clean Pt(111) surface, Mo atom (bonded to 6 C) of intact adsorbed Mo(CO)6, coverage 0.94 × 10¹⁴ cm⁻² by r2SCAN+rVV10 (remark: at best metastable, as a reacted form is lower) → min. Mo-C bond distance 2.00 Å, longest Mo–C bond 2.30 Å, height relative to the topmost heavy atom of the surface before adsorption 2.5 Å